Simulation summary

crystal	symmetry	system	functional	remark	result	observed
Ga$_{4}$Ti$_{5}$	P6$_{3}$/mcm	(0001) plane strained biaxially by -0.8%	r2SCAN	-	strain perpendicular to the (0001) plane 0.455 %	-
AlBa$_{2}$CoO$_{5}$	Imma	-	PBE+U	-	highest spin magnetic moment among all atomic sites 2.770 μB	-
AgPd3Zn4	R-3m	at 2 GPa	PBE	-	computed VBM–CBM gap 0.00 eV	-
C$_{5}$Hf$_{2}$Ti$_{4}$	R$\bar{3}$m	-	PET-OMat-S (machine-learned potential)	without LO-TO splitting	highest Γ-point phonon frequency 727 cm⁻¹	-
K2PbO3	Cmcm	-	PBEsol	-	ΔE$_{f}$ -1.25 eV/atom	-
Mn$_{4}$O$_{13}$Sb$_{2}$Sn$_{2}$	P1	-	r2SCAN	-	highest spin magnetic moment among all atomic sites 4.530 μB	-
GaNbO4	P-4m2	-	PBEsol	-	lattice parameter a 3.407 Å; lattice parameter c 5.251 Å; mass per unit volume 6.173 g/cm3; mean nearest-neighbour distance 1.925 Å	-
NiSi	Pmmn	+1.5% biaxial strain in the (001) plane, other dimensions held	PBEsol	-	computed VBM–CBM gap 0.00 eV	unstrained NiSi (Pnma): band gap 0 eV (metallic, no gap)
Ca2FeSi3	P6/mmm	-	PBE	-	lattice parameter a 9.261 Å; lattice parameter c 4.206 Å	-
O$_{6}$Si$_{2}$Ti	C2	under uniaxial strain of -1% in the [010] direction	LAK	-	computed VBM–CBM gap 4.79 eV	-
ZrO2	P42/nmc	-2% biaxial strain in the (110) plane	r2SCAN	-	computed smallest direct gap 4.619 eV	ZrO2 (tetragonal, P42/nmc): smallest direct gap 5.87 eV (film, nanostructure, 5 nm layers in Al2O3 nanolaminate, Al2O3 absorption subtracted, optical transmission and reflection)
AlNbW	P$\bar{6}$m2	-	r2SCAN	without LO-TO splitting	highest Γ-point phonon frequency 263 cm⁻¹	-
Al$_{3}$Pt	P4/mmm	-	r2SCAN	-	density of states within about 0.2 eV of the Fermi energy 0.308 states/eV per atom; average Fermi velocity 8.796 10⁵ m/s	-
Sb$_{2}$Sn$_{3}$	Pn$\bar{3}$m	keeping the Zn$_{3}$Sb$_{2}$ lattice	PBEsol	-	mean nearest-neighbour distance 2.706 Å; avg. NN distance at the Sn site (4 neighbors) 2.706 Å	-
MoNbW$_{2}$	Pm	under an applied pressure of 2 GPa	MACE-MPA-0 (machine-learned potential)	-	V/N 16.3 Å³ per atom	-
AlN$_{5}$Sc$_{4}$	R$\bar{3}$m	-	LDA	-	V/N 10.4 Å³ per atom	-